## PbHfSe3Te [P3m1, no. 156], under biaxial strain of +2.4% in the (0001) plane
HSE06+D3(BJ) results
total energy per atom referenced to zero strain: 9.980 meV atom⁻¹
average of the two in-plane principal stresses (tension taken as positive): 2.402 GPa

## tetragonal scheelite BiVO4 [I41/a], +3% biaxial strain in the (110) plane
r2SCAN+rVV10 results
total energy per atom referenced to zero strain: 13.54 meV atom⁻¹
average of the two in-plane principal stresses (tension taken as positive): 4.917 GPa

## SnNiLuLi [F-43m, no. 216], under biaxial strain of +1% in the (001) plane
PBEsol results
total energy per atom referenced to zero strain: 1.637 meV atom⁻¹
average of the two in-plane principal stresses (tension taken as positive): 1.763 GPa

## AlAuS2 [P2/c, no. 13], +2.25% uniaxial strain parallel to [001]
N12 results
total energy per atom referenced to zero strain: 3.085 meV atom⁻¹
uniaxial stress σ (positive in tension): 2.572 GPa

## RuO2 [P42/mnm], +1.8% shear strain between [110] and [001]
GFN1-xTB (tight binding) results
total energy per atom referenced to zero strain: 0.801 meV atom⁻¹
shear stress τ: 1.328 GPa

## TaSc2LiO6 [R3, no. 146], +2.25% biaxial strain in (0001), no Poisson relaxation
PBEsol results
total energy per atom referenced to zero strain: 12.01 meV atom⁻¹
average of the two in-plane principal stresses (tension taken as positive): 7.181 GPa

## CuLuO2 [P63/mmc, no. 194], -1.5% biaxial strain in (10-10), no Poisson relaxation
SevenNet-l3i5 (machine-learned potential) results
total energy per atom referenced to zero strain: 6.901 meV atom⁻¹
average of the two in-plane principal stresses (tension taken as positive): -5.252 GPa

## CN [Pnnm, no. 58], under biaxial strain of +1.6% in the (010) plane
PBEsol results
total energy per atom referenced to zero strain: 9.416 meV atom⁻¹
average of the two in-plane principal stresses (tension taken as positive): 15.46 GPa

## Se4O9 [R-3, no. 148], under biaxial strain of -1% in the (0001) plane
r2SCAN+D3(BJ) results
total energy per atom referenced to zero strain: 0.784 meV atom⁻¹
average of the two in-plane principal stresses (tension taken as positive): -0.981 GPa

## Ga2Se3 (gallium sesquiselenide) [I41md, no. 109], under biaxial strain of +1.2% in the (001) plane
PBEsol+D3(BJ) results
total energy per atom referenced to zero strain: 1.689 meV atom⁻¹
average of the two in-plane principal stresses (tension taken as positive): 0.917 GPa

## ordered Mg0.2Cd0.8Te [R3m, no. 160], +0.75% uniaxial strain parallel to [1-100]
LDA results
total energy per atom referenced to zero strain: 0.342 meV atom⁻¹
uniaxial stress σ (positive in tension): 0.306 GPa

## Li2TeIBr5 [Cm], +2% uniaxial strain along [100]
PBEsol+D3(BJ) results
total energy per atom referenced to zero strain: 1.169 meV atom⁻¹
uniaxial stress σ (positive in tension): 0.741 GPa

## Be3CdS3Se [Pmm2, no. 25], -3% uniaxial strain parallel to [100]
r²SCAN results
total energy per atom referenced to zero strain: 6.502 meV atom⁻¹
uniaxial stress σ (positive in tension): -4.060 GPa

## hexagonal zinc metatitanate, under biaxial strain of +2.4% in the (0001) plane
SG4 results
total energy per atom referenced to zero strain: 13.96 meV atom⁻¹
average of the two in-plane principal stresses (tension taken as positive): 9.171 GPa

## ordered SnSe0.5S1.5 [R-3m, no. 166], under biaxial strain of +2.4% in the (0001) plane
MACE-MPA-0 (machine-learned potential) results
total energy per atom referenced to zero strain: 7.092 meV atom⁻¹
average of the two in-plane principal stresses (tension taken as positive): 1.814 GPa

## ordered Ga0.5Al0.5As0.75Sb0.25 [Cmm2, no. 35], +3% [010] uniaxial strain, lateral dimensions fixed
GFN1-xTB (tight binding) results
total energy per atom referenced to zero strain: 6.389 meV atom⁻¹
uniaxial stress σ (positive in tension): 2.791 GPa

## LuYLi6As4 [C2/m, no. 12], +3% biaxial strain in (100), no Poisson relaxation
PET-OMat-S (machine-learned potential) results
total energy per atom referenced to zero strain: 13.66 meV atom⁻¹
average of the two in-plane principal stresses (tension taken as positive): 3.921 GPa

## MoSi2-type AlAu2 [I4/mmm, no. 139], under biaxial strain of -0.5% in the (001) plane
MACE-MPA-0 (machine-learned potential) results
total energy per atom referenced to zero strain: 0.209 meV atom⁻¹
average of the two in-plane principal stresses (tension taken as positive): -0.383 GPa

## ordered In0.4Ga0.2Al0.4N [R3m, no. 160], +1% uniaxial strain parallel to [1-100]
SevenNet-0 (machine-learned potential) results
total energy per atom referenced to zero strain: 0.819 meV atom⁻¹
uniaxial stress σ (positive in tension): 2.038 GPa

## ordered MgSe0.25Te0.75 [R3m, no. 160], under biaxial strain of -1.6% in the (0001) plane
PBEsol results
total energy per atom referenced to zero strain: 3.325 meV atom⁻¹
average of the two in-plane principal stresses (tension taken as positive): -1.072 GPa

## 1T-vanadium(IV) selenide, under biaxial strain of -1.6% in the (0001) plane
LDA results
remark: doubtful
total energy per atom referenced to zero strain: 5.457 meV atom⁻¹
average of the two in-plane principal stresses (tension taken as positive): -2.984 GPa

## Mg3N2 (trimagnesium dinitride) [P63/mmc, no. 194], under biaxial strain of +3% in the (0001) plane
PET-MAD-S 1.6 (machine-learned potential) results
total energy per atom referenced to zero strain: 19.49 meV atom⁻¹
average of the two in-plane principal stresses (tension taken as positive): 7.743 GPa

## alpha-titanium, under biaxial strain of +2.4% in the (10-10) plane
PET-MAD-S 1.6 (machine-learned potential) results
total energy per atom referenced to zero strain: 10.43 meV atom⁻¹
average of the two in-plane principal stresses (tension taken as positive): 3.990 GPa

## BSiPN4 [R3, no. 146], under biaxial strain of +1.5% in the (10-10) plane
PET-MAD-S 1.6+D3(BJ) (machine-learned potential) results
total energy per atom referenced to zero strain: 7.549 meV atom⁻¹
average of the two in-plane principal stresses (tension taken as positive): 6.712 GPa